DFT results

formula, space group, case, functional, remark, principal ⁴⁷Ti hyperfine value (smallest in size) [MHz], principal ⁴⁷Ti hyperfine value (middle in size) [MHz], principal ⁴⁷Ti hyperfine value (largest in size) [MHz], core-polarization part of the isotropic ⁴⁷Ti hyperfine coupling [MHz]
anatase TiO2, I41/amd, "N on O's site next to N on O's site, charge +1, spin 1/2, about Cs symmetry, nucleus: Ti with 4 O at 1.88 to 1.93 Å and 2 N at 1.93 to 2.09 Å, 2.09 Å from the atom with the most spin", HSE06, "hardly checked against measurements for such a metal; this charge is never the stable one; much of the isotropic part may be the PAW potential's error; the orbital term is left out, and may be large", 2.96, 3.28, 5.66, 1.69